Simulation summary

optB88-vdW predicts that W3NbSe8 in Pmm2 has a density of states within about 0.4 eV of the Fermi level of 0.290 states/eV per atom.

rSCAN gives substitutional tellurium on the antimony site (TeSb) (next to 1 Ga and 3 In) in Ga2InAsSb2 in P3m1 (1 out of 8) a density of states within about 0.4 eV of the Fermi level of 0.114 states/eV per atom.

GFN1-xTB (tight binding) gives ZrTi2SSe5 in P3m1 a density of states within about 0.4 eV of the Fermi level of 0.786 states/eV per atom.

LDA gives substitutional gallium on the niobium site (GaNb) in NbSi3C4 in P3m1 (1 out of 4) a density of states within about 0.4 eV of the Fermi level of 0.151 states/eV per atom.

PBEsol gives Hf substituting for Nb (site 2 of 2) in TaNb3C4 in P-6m2 (1 in 12) a density of states within about 0.4 eV of the Fermi level of 0.376 states/eV per atom.

PBE gives a neutral tin vacancy (VSn) in SnSi7 in P3m1 (32-atom supercell) a density of states within about 0.4 eV of the Fermi level of 0.205 states/eV per atom.

optB88-vdW predicts that a neutral C-on-Si antisite in Si4Ge3C in P-43m (32-atom cell) has a density of states within about 0.4 eV of the Fermi level of 0.119 states/eV per atom.

r2SCAN+rVV10 predicts that substitutional hafnium on the strontium site (HfSr) in Ag2Sr in Imma (1 out of 8) has a density of states within about 0.4 eV of the Fermi level of 0.505 states/eV per atom.

r²SCAN gives a neutral Ti vacancy in Ti2SiGe in P2/m (24-atom cell) a density of states within about 0.4 eV of the Fermi level of 0.615 states/eV per atom.

PBE predicts that a neutral zirconium vacancy (VZr) in Zr2TiN3 in P-3m1 (24-atom supercell) has a density of states within about 0.4 eV of the Fermi level of 0.336 states/eV per atom.

PBE gives a neutral tantalum-on-aluminum antisite defect (TaAl) (next to 8 Al, 1 Nb and 3 Ta) in Al6NbTa in C2/m (24-atom supercell) a density of states within about 0.4 eV of the Fermi level of 0.314 states/eV per atom.

PBEsol predicts that ScRh3B in R-3m has a density of states within about 0.4 eV of the Fermi level of 0.516 states/eV per atom.

PBEsol gives the neutral oxygen interstitial (O_i) in C15 W2Hf in Fd-3m (24-atom supercell) a density of states within about 0.4 eV of the Fermi level of 0.466 states/eV per atom.

PBE predicts that a neutral molybdenum vacancy (VMo) (next to 3 C) in AlMo4CP2 in P-3m1 (32-atom supercell) has a density of states within about 0.4 eV of the Fermi level of 0.675 states/eV per atom.

PBE gives Al substituting for Si in tetragonal WSi2 in I4/mmm (1 in 18) (remark: doubtful) a density of states within about 0.4 eV of the Fermi level of 0.172 states/eV per atom.

revPBE gives InCo2Zr2 in P4/mbm a density of states within about 0.4 eV of the Fermi level of 0.984 states/eV per atom.

r²SCAN predicts that ReW in Cmmm has a density of states within about 0.4 eV of the Fermi level of 0.751 states/eV per atom.

PBEsol predicts that substitutional indium on the germanium site (InGe) in Cu3Ge (tricopper germanide) in P-6m2 (1 out of 9) has a density of states within about 0.4 eV of the Fermi level of 0.332 states/eV per atom.

r2SCAN+SOC predicts that InPdLu in P31m has a density of states within about 0.4 eV of the Fermi level of 0.542 states/eV per atom.

PBEsol gives a neutral germanium-on-carbon antisite defect (GeC) in SnGeCSi5 in P1 (32-atom supercell) a density of states within about 0.4 eV of the Fermi level of 0.162 states/eV per atom.

PBEsol predicts that the neutral hydrogen interstitial (H_i) in Ti (titanium) in Fm-3m (27-atom supercell) has a density of states within about 0.4 eV of the Fermi level of 1.569 states/eV per atom.

LAK predicts that substitutional tin on the molybdenum site (SnMo) in MoTiN2 in P-6m2 (12.5% Sn doping) has a density of states within about 0.4 eV of the Fermi level of 0.454 states/eV per atom.

r²SCAN gives LaIrGe in I41md a density of states within about 0.4 eV of the Fermi level of 0.583 states/eV per atom.

PBEsol gives CuCdHfSnO6 in R3 a density of states within about 0.4 eV of the Fermi level of 0.265 states/eV per atom, a spin polarisation near the Fermi level of -83.42 % and a largest spin moment on one atom of 0.621 μB.

PBEsol predicts that Ti5NiBPbSi in Pm has a density of states within about 0.4 eV of the Fermi level of 0.970 states/eV per atom and an energy of mixing from Ti5NiBSi2 and Ti5NiBPb2 in the Amm2 structure of 16.64 meV/atom.

PBE+D3(BJ) predicts that Bi substituting for Sn in SnP in P-3m1 (1 in 18) has a density of states within about 0.4 eV of the Fermi level of 0.230 states/eV per atom.

PBEsol predicts that phi-In2Ag in I4/mcm has a density of states within about 0.4 eV of the Fermi level of 0.401 states/eV per atom.

PBE predicts that substitutional vanadium on the tungsten site in delta-tungsten mononitride (1 out of 18) has a density of states within about 0.4 eV of the Fermi level of 0.530 states/eV per atom.

AM05 predicts that BiW3Hf3Sb in R3 has a density of states within about 0.4 eV of the Fermi level of 0.584 states/eV per atom.

r²SCAN gives substitutional antimony on the silicon site (SbSi) in B27 titanium monosilicide (25% Sb doping) a density of states within about 0.4 eV of the Fermi level of 0.502 states/eV per atom.

PBE gives a neutral scandium vacancy (VSc) in InTaScC in P6_3mc (biaxially strained by +0.8% in the (0001) plane, cell of 32 atoms) a density of states within about 0.4 eV of the Fermi level of 0.424 states/eV per atom.

PBEsol gives substitutional copper on the nickel site (CuNi) in NiPtCo in P3m1 (25% Cu doping) a density of states within about 0.4 eV of the Fermi level of 1.135 states/eV per atom, a spin polarisation near the Fermi level of -64.93 %, a net spin moment of the cell of 9.992 μB and a largest spin moment on one atom of 1.814 μB.